Computed values

formula & space group & system & functional & remark & result \\
\hline
ordered Ta$_{0.5}$Nb$_{0.5}$Te$_4$ & P422, #89 & - & DFT-r2SCAN & doubtful: the cell and its end members may not have kept one structure & energy of mixing ΔE$_{mix}$ (reference states: TaTe$_4$ and NbTe$_4$, both in space group P4/mcc) -0.864 meV atom⁻¹ \\
ordered In$_{0.75}$Ga$_{0.25}$Se & Cm, #8 & Ge$_\text{In}$ defect (site 3 of 3), 1 out of 12 & HSE06+D3(BJ) & doubtful & total spin moment m$_s$ of the cell 0.000 μ_B; max. atomic spin moment m$_s$ 0.000 μ_B \\
ordered NiSe$_{1.5}$S$_{0.5}$ & C2/m, #12 & - & r2SCAN+D3(BJ) & - & cell volume per atom 17.3 Å^3/atom \\
Al$_2$GeS(110) slab & I$\bar{4}$2d, #122 & t$_{film}$ = 3.9 Å & DFT-PBEsol & - & E$_{vac}$ − E$_{CBM}$ 3.82 eV \\
CaCu$_2$Se$_4$Si & I222, #23 & - & DFT-PBEsol & - & highest Γ-point phonon frequency of the simulation cell 406.2 cm-1 \\
AlBNP & P3m1 & - & DFT-HSE06 & - & theoretical band gap 2.12 eV \\
TaNbO5 & Cm & - & DFT-r2SCAN & doubtful: it relaxed to a cell whose proportions differ from the given one's by over 8% & E$_{form}$ -2.89 eV per atom \\
ordered Hf$_{0.75}$Zr$_{0.25}$TaNb & Cm, #8 & - & PET-OMat-S (machine-learned potential) & - & E$_{form}$ 0.06 eV per atom \\
C$_6$Ta$_4$TiW & P3m1, #156 & Hf$_\text{Ta}$ defect (site 2 of 4), 1 out of 16 & DFT-PBEsol & - & ΔE$_{sub}$ -0.59 eV \\
Cu$_2$HfS$_2$Se & P2$_1$/m, #11 & - & B1WC & - & median optical transition energy 5.083 eV \\
Ag$_6$SrZn$_6$ & C2/m, #12 & neutral Zn$_\text{Ag}$ defect (site 2 of 3), 26-atom simulation cell, with respect to the elemental phases & DFT-HSE06 & doubtful: it includes the strain energy of another functional's geometry & E$_f$ -0.05 eV \\
Li14P2N6O3 & P-3 & neutral Li vacancy (9-fold site), 25-atom cell, from the pure elements & MACE-MPA-0 (machine-learned potential) & - & E$_f$ 0.84 eV \\